Computed values

1. Hf2ZrSnSe8, sheet: GGA-PBE (remark: doubtful: it includes the strain energy of another functional's geometry) enthalpy of mixing from the two-dimensional end members HfZrSe4 and HfSnSe4 of the same structure type 12.46 meV/atom